Simulation summary

When the point defect $\mathrm{Cd_{In}}$ in Au$_{3}$Ag$_{7}$In$_{2}$ (P2/m) (substituted fraction x = 1/4) is calculated with r²SCAN, the substitution energy E$_{sub}$ is 0.2 eV.
When Fe substituting for Mn in ZrTi3Mn2 (P4/mmm) (1 in 8) is calculated with r2SCAN+rVV10, the substitution energy E$_{sub}$ is -0.2 eV.
When the point defect $\mathrm{Rb_{Sr}}$ in cubic double perovskite Sr$_{2}$AlTaO$_{6}$ (substituted fraction x = 1/8) is calculated with HSE06 (remark: doubtful: it includes the strain energy of another functional's geometry), the substitution energy E$_{sub}$ is 6.1 eV.
When the point defect $\mathrm{Re_{Lu}}$ in fergusonite LuTaO$_{4}$ (C2/c) (substituted fraction x = 1/4) is calculated with r²SCAN, the substitution energy E$_{sub}$ is 9.9 eV.
When the point defect $\mathrm{Ni_{Si}}$ in Si (Ia$\bar{3}$) (substituted fraction x = 1/64) is calculated with rVV10 (remark: doubtful: it includes the strain energy of another functional's geometry), the substitution energy E$_{sub}$ is 0.5 eV.
We ran MACE-MPA-0 (machine-learned potential) on the point defect $\mathrm{Ru_{Fe}}$ in FePd$_{7}$ (Fm$\bar{3}$m) (substituted fraction x = 1/4) and found that its substitution energy E$_{sub}$ is 1.2 eV.
We ran PBEsol on the point defect $\mathrm{Sb_{Te}}$ (site 3 of 3) in Ag$_{2}$AlTe$_{3}$ (Cc) (substituted fraction x = 1/18) (remark: doubtful: the cells may differ in a second way, such as a distortion that only some of them made, so their differences needn't come from the stated change) and found that its substitution energy E$_{sub}$ is 0.6 eV.
When the point defect $\mathrm{Al_{Zn}}$ (next to 12 Zn) in PdZn$_{7}$ (Fm$\bar{3}$m) (substituted fraction x = 1/28) is calculated with HSE06 (remark: doubtful), the substitution energy E$_{sub}$ is 0.3 eV.
We ran PET-OMat-S (machine-learned potential) on the point defect $\mathrm{Ti_{Hf}}$ (7-fold site) in Hf$_{5}$AgSn$_{3}$ (P6$_{3}$/mcm) (substituted fraction x = 1/20) and found that its substitution energy E$_{sub}$ is 0.1 eV.
We ran r²SCAN on the point defect $\mathrm{Ag_{Cu}}$ (site 2 of 3) in TiCu$_{3}$Zn$_{4}$ (P4/mmm) (substituted fraction x = 1/12) and found that its substitution energy E$_{sub}$ is 0.3 eV.
We ran PET-OMat-S (machine-learned potential) on the point defect $\mathrm{Au_{Pd}}$ (site 1 of 4) in Hf$_{2}$Pd$_{9}$Sn (P4/mmm) (substituted fraction x = 1/18) and found that its substitution energy E$_{sub}$ is 0.8 eV.
When Ni substituting for Pd in ScPdAuCu (I-4m2) (1 in 8) is calculated with PBEsol, the substitution energy E$_{sub}$ is 0.8 eV.
We ran GAM on the point defect $\mathrm{Ti_{Al}}$ in ordered Ga$_{0.5}$Al$_{0.5}$Sb (I$\bar{4}$2d) (substituted fraction x = 1/10) (remark: doubtful: it includes the strain energy of another functional's geometry) and found that its substitution energy E$_{sub}$ is 0.7 eV.
When the point defect $\mathrm{N_{O}}$ (site 1 of 4) in Ba$_{2}$Ta$_{5}$O$_{9}$ (P4/mmm) (substituted fraction x = 1/18) is calculated with MACE-MPA-0 (machine-learned potential), the substitution energy E$_{sub}$ is 2.0 eV.
We ran PET-OMat-S (machine-learned potential) on the point defect $\mathrm{Rh_{Ir}}$ in Zr$_{5}$Ir$_{3}$ (P6$_{3}$/mcm) (substituted fraction x = 1/12) and found that its substitution energy E$_{sub}$ is 0.4 eV.
We ran WC on the point defect $\mathrm{Ge_{As}}$ (site 1 of 4) in CdIn$_{4}$As$_{4}$Se (R3m) (substituted fraction x = 1/16) (remark: doubtful: it includes the strain energy of another functional's geometry) and found that its substitution energy E$_{sub}$ is 1.3 eV.